Computed values

[HSE06 ΔSCF on r²SCAN+rVV10 geometries] a-SiO₂ with OH coverage of 4.1 nm⁻², surface Si atom (bonded to 3 O, and to Si of the adsorbate; 3.4 Å below the adsorbate-free surface's top heavy atom) beside reacted SiH2 (inserted into a surface Si-O bond), adsorbed at a surface density of 0.69 × 10¹⁴ per cm² (remark: its lab check passed, but had no case like this; one small patch, and a learned potential made the glass; the surface is metastable, as it has a lower form; other products may be lower): Si 2p3/2 XPS peak position on a binding-energy scale zeroed at the adsorbate-free surface's vacuum level and calibrated with one measured line = 108.11 eV, Si 2p3/2 binding energy shift relative to the substrate peak = -0.81 eV
[HSE06 ΔSCF on r²SCAN+rVV10 geometries] β-Si3N4(0001) with 6.0 NH2 and 6.0 NH per nm², Si atom (in ClHSi; bonded to H and Cl, and to N of the surface) of the adsorbed product of the step N-SiH2Cl* + H → N-SiHCl* + H2 (earlier: SiH2Cl2 binds at N-H and loses Cl as HCl), coverage 0.67 per nm² (remark: its lab check passed, but had no case like this; the product may have lower forms; less sure, as electrons probably drifted into a level that the hole pulls down): Si 2p3/2 XPS peak position on a binding-energy scale zeroed at the adsorbate-free surface's vacuum level and calibrated with one measured line = 105.69 eV, Si 2p3/2 binding energy shift relative to the substrate peak = 1.01 eV
[HSE06 ΔSCF on r²SCAN+rVV10 geometries] p(2×2) asymmetric-dimer reconstruction of clean Si(100), Si atom (in C3H10NSi; bonded to N and 3 C) of reacted SiMe3(NHSiMe3) (split into C3H9Si (on Si) and C3H10NSi (on Si)), adsorbed at a surface density of 0.85 × 10¹⁴ per cm² (remark: its lab check passed, but had no case like this; other products may be lower): Si 2p3/2 XPS peak position on a binding-energy scale zeroed at the adsorbate-free surface's vacuum level and calibrated with one measured line = 105.38 eV, Si 2p3/2 binding energy shift relative to the substrate peak = 1.09 eV
[r²SCAN ΔSCF on r²SCAN+rVV10 geometries] Si-terminated bare CoSi₂(111) surface (outermost trilayer Si-Co-Si), surface Si atom (bonded to 3 Co and 3 Si, and to In of the adsorbate; level with the adsorbate-free surface's top heavy atom) beside intact adsorbed InCl3, adsorbed at a surface density of 0.91 × 10¹⁴ per cm² (remark: its lab check passed, but had no case like this; at best metastable, as a reacted form is lower): Fermi-referenced Si 2p3/2 XPS binding energy calibrated to a single measured peak = 98.77 eV, Si 2p3/2 binding energy shift relative to the substrate peak = -0.62 eV, initial-state part of BE(Si 2p3/2) − BE(substrate Si 2p3/2) = -0.38 eV, final-state (screening) contribution to the Si 2p3/2 binding energy shift from the substrate line = -0.24 eV
[r²SCAN ΔSCF on r²SCAN+rVV10 geometries] Si₀.₅Ge₀.₅(100) with Si–OH and Ge–H on every dimer, alternating sides along the dimer row, surface Si atom (bonded to 2 Si and Ge, and to O of the adsorbate; 2.5 Å below the adsorbate-free surface's top heavy atom) beside reacted O3 (split into 3 × O (on Si)), adsorbed at a surface density of 0.82 × 10¹⁴ per cm² (remark: one random arrangement of the alloy; other products may be lower): Si 2p3/2 XPS peak position on a binding-energy scale zeroed at the adsorbate-free surface's vacuum level and calibrated with one measured line = 104.26 eV, Si 2p3/2 binding energy shift relative to the substrate peak = 0.62 eV, initial-state part of BE(Si 2p3/2) − BE(substrate Si 2p3/2) = 0.15 eV, final-state (screening) contribution to the Si 2p3/2 binding energy shift from the substrate line = 0.47 eV
[r²SCAN ΔSCF on r²SCAN+rVV10 geometries] TiSi₂(001) (Strukturbericht C54, clean surface), surface Si atom (bonded to 2 Si and 4 Ti, and to Pt of the adsorbate; level with the adsorbate-free surface's top heavy atom; one of 2 alike) beside reacted Pt(MeCp)Me3 (split into C3H9Pt (on Si and Ti) and C6H7 (on Ti)), adsorbed at a surface density of 0.64 × 10¹⁴ per cm² (remark: its lab check passed, but had no case like this; the thin slab distorts; the surface is metastable, as it has a lower form; other products may be lower): Fermi-referenced Si 2p3/2 XPS binding energy calibrated to a single measured peak = 99.27 eV, Si 2p3/2 binding energy shift relative to the substrate peak = 0.30 eV, initial-state part of BE(Si 2p3/2) − BE(substrate Si 2p3/2) = 0.39 eV, final-state (screening) contribution to the Si 2p3/2 binding energy shift from the substrate line = -0.09 eV
[HSE06 ΔSCF on r²SCAN+rVV10 geometries] gaseous (3-aminopropyl)triethoxysilane (APTES), Si atom (bonded to 3 O and C), molecule in vacuo: binding energy E_b of the silicon 2p3/2 level with respect to the vacuum level on a scale anchored to one measured peak = 106.88 eV, XPS chemical shift of Si 2p3/2 vs. Si bonded to 4 H in SiH₄(g) = -0.22 eV
[HSE06 ΔSCF on r²SCAN+rVV10 geometries] a-Al₂O₃ with OH coverage of 7.2 nm⁻², Si atom (bonded to 2 H and 2 Cl, and to O of the surface) of intact adsorbed SiH2Cl2, adsorbed at a surface density of 0.90 × 10¹⁴ per cm² (remark: its lab check passed, but had no case like this; one small patch, and a learned potential made the glass; the surface is metastable, as it has a lower form; a bond of the surface opens): Si 2p3/2 XPS peak position on a binding-energy scale zeroed at the adsorbate-free surface's vacuum level and calibrated with one measured line = 107.44 eV